First-principles data

At the r²SCAN level, Cu2CdIn2Se3S2 (space group Cm) shows a mean distance from the Cd site to its 4 nearest neighbours of 2.624 Å.